Computed values

Q: What does r2SCAN give for RhTeS (P21/c)?
A: The σ_abs/V for a small spherical nanoparticle in water at λ = 400–700 nm is 9.9 μm²/μm³ and the σ_abs/V for a small spherical nanoparticle in water at λ = 700–1350 nm is 7.7 μm²/μm³.